tetragonal barium titanate (BaTiO3) (space group P4mm), same cell size and shape as PbTiO3 by PBE0 => calculated lowest direct band-gap energy E_dir 4.963 eV; vs measured: unstrained BaTiO3 (P4mm): smallest direct gap = 3.05 eV (298 K, optical absorption)
monoclinic ordered W0.75Mo0.25Si2 (space group C2/m), -0.75% strain applied along the [100] axis by PBEsol => calculated band-gap energy 0.00 eV
tetragonal TiSnPb2O6 (space group P4mm) by SevenNet-l3i5 (machine-learned potential) => ΔHf -1.85 eV/atom
trigonal ordered Si0.75Ge0.25 (space group P3m1), at a pressure of 1.5 GPa by PBEsol => length of lattice vector a 3.849 Å, c 19.09 Å, crystal density 3.192 g/cc, mean NN distance 2.357 Å, avg. NN distance at the Ge site (4 neighbors) 2.381 Å
tetragonal WSO6 (space group I4/mmm), at a pressure of 7.5 GPa by PBEsol (remark: doubtful) => hole conductivity effective mass (directional harmonic mean) 1.395 m_e
tetragonal Pb2LaNaO6 (space group I-42m) by r2SCAN => hole conductivity effective mass (directional harmonic mean) 0.744 m_e
cubic ordered Sn0.375Si0.625 (space group P-43m), -2.4% strain applied along the [111] axis by GFN1-xTB (tight binding) (remark: without LO-TO splitting) => highest optical phonon frequency at Γ 454 1/cm
orthorhombic MoTiH (space group Amm2), ε_biax = -2.4% in the (001) plane by revPBE => electronic DOS in a window of about ±0.2 eV centered on the Fermi energy 0.650 states/eV per atom, avg. Fermi velocity vF 4.301 10⁵ m/s